Simulation summary

ordered PtGeTe0.5S0.5 (space group P21) (10 GPa) was studied in HSE06, where its theoretical band gap equals 0.84 eV. Within r2SCAN+rVV10, Co2PdPt5 (space group I4/mmm) (+1.2% uniaxial strain along [001]) is found to have a theoretical band gap of 0.00 eV. Within HSE06, CuGa3P2Te2 (space group P-4m2) is found to have a theoretical band gap of 1.14 eV. K2ThSnSeS3 (space group Pm) was studied in HSE06, where its theoretical band gap equals 1.97 eV.